DFT results

r²SCAN with HSE06 band edges gives ZrRuSi on silicon(111) (remark: this method failed its lab check) a φBn of 0.24 eV and a φBp of 0.88 eV. r2SCAN predicts that NiSi(001)/Si(001) interface with W substituted for Ni (1.12×10¹⁴ per cm²) (remark: a lone dopant may differ; an idealized interface; this method failed its lab check) has an electron injection barrier at the contact of 0.60 eV and a φB,p of 0.18 eV. r²SCAN+rVV10 with HSE06 band edges predicts that a film of CoPt(101) on SiC2N4(111) (remark: this method failed a lab check: a barrier's change between two metals on one substrate) has a φBn of 2.91 eV and a φBp of 2.66 eV. r²SCAN+rVV10 with HSE06 band edges gives a film of Sc3InN(100) on calcium sulfide (100) (remark: this method failed a lab check: a barrier's change between two metals on one substrate) a φBn of 0.16 eV and a φBp of 3.23 eV.